{"compound": "PtHf₂Si₂", "space_group": "P4/mbm", "method": "PET-OMat-S (machine-learned potential)", "shear modulus (Hill average) [GPa]": 83.64, "Young's modulus (Hill average) [GPa]": 214.3, "elastic constant C11 [GPa]": 259.2, "elastic constant C12 [GPa]": 115.4, "elastic constant C13 [GPa]": 123.8, "elastic constant C33 [GPa]": 226.8}
{"compound": "NbV4W5", "space_group": "P4/mmm", "method": "SevenNet-0 (machine-learned potential)", "shear modulus (Hill average) [GPa]": 31.60, "Young's modulus (Hill average) [GPa]": 90.65, "elastic constant C11 [GPa]": 312.8, "elastic constant C12 [GPa]": 193.0, "elastic constant C13 [GPa]": 197.6, "elastic constant C33 [GPa]": 269.0}
{"compound": "Cu₃Ni₂Pt", "space_group": "P3m1", "method": "r²SCAN", "remark": "doubtful", "shear modulus (Hill average) [GPa]": 80.03, "Young's modulus (Hill average) [GPa]": 210.2, "elastic constant C11 [GPa]": 331.4, "elastic constant C12 [GPa]": 127.0, "elastic constant C13 [GPa]": 115.5, "elastic constant C33 [GPa]": 310.4}
{"compound": "Hg5SeTe4", "space_group": "I-4", "method": "Stillinger-Weber (force field)", "shear modulus (Hill average) [GPa]": 15.12, "Young's modulus (Hill average) [GPa]": 40.69, "elastic constant C11 [GPa]": 61.59, "elastic constant C12 [GPa]": 33.88, "elastic constant C13 [GPa]": 36.47, "elastic constant C33 [GPa]": 59.07}